Calculated properties

According to r²SCAN, ordered PbSe0.8Te0.2 in No. 160 has a formation energy of -0.51 eV per atom. At the HISS level, orthorhombic CsPbBr3 shows a calculated band gap of 4.00 eV. At the HSE level, LuNbSe4 in No. 13 shows a volume of 24.4 Å³ per atom. According to r2SCAN0, BaNiF6 in No. 166 (+2% uniaxial strain along [1-100], other dimensions held) has a calculated smallest direct gap of 4.945 eV. At the r²SCAN level, Ge7Si9 in R3m shows a calculated smallest direct gap of 1.094 eV. At the GGA-PBEsol level, ScIr3B2 in No. 191 shows a volume of 12.7 Å³ per atom. At the PET-OMAD-S (machine-learned potential) level, Re7Os in No. 187 shows a formation energy of -0.02 eV per atom. According to PET-MAD-S 1.6 (machine-learned potential), Na2PbS2 in No. 164 has an elastic constant C44 of 26.12 GPa, a Poisson's ratio (Hill average) of 0.280, a longitudinal speed of sound in a polycrystal of 3.956 km/s, a transverse speed of sound in a polycrystal of 2.187 km/s and an elastic Debye temperature of 250.0 K. According to r²SCAN, C40 TiSi2 in P6222 has a calculated band gap of 0.00 eV. Measurements on TiSi2 (face-centred orthorhombic, Fddd) find a band gap of 0 eV (a metal, no gap). At the r2SCAN+D3(BJ) level, RbNaTeCl6 in No. 149 (-3.6% uniaxial strain along [1-100], other dimensions held) shows a calculated smallest direct gap of 3.352 eV. According to HSE, AuIn2 in No. 129 has a density of states within about 0.2 eV of the Fermi level of 0.321 states/eV per atom. According to HSE, Rb5LiSOTe in No. 99 has a calculated band gap of 2.45 eV. According to GGA-PBEsol, Nb6PtGa in No. 200 has a calculated band gap of 0.00 eV. At the r²SCAN level, Ca3WO6 in No. 12 (-1.5% uniaxial strain along [100]) shows an energy relative to the unstrained cell of 1.859 meV/atom and a uniaxial stress, positive in tension of -3.046 GPa. According to r²SCAN, NiAl2 in No. 189 has a formation energy of -0.45 eV per atom. According to r²SCAN, white tin (Sn) (-1.5% uniaxial strain along [110]) has a mean transverse strain of 0.429 %.